Simulation summary

ordered Cd$_{0.5}$Hg$_{0.5}$Te in P3m1, (11$\bar{2}$0) facet, thickness t = 11.5 Å
functional: DFT (PBEsol)
computed min. direct gap: 0.951 eV

ZrPd$_2$Al$_5$, (100)-oriented slab, thickness: approx. 10 Å, indexing: ordered cell
functional: HSE06 hybrid DFT
near-Fermi-level density of states (DOS, window half-width ≈ 0.2 eV): 0.271 states/eV per atom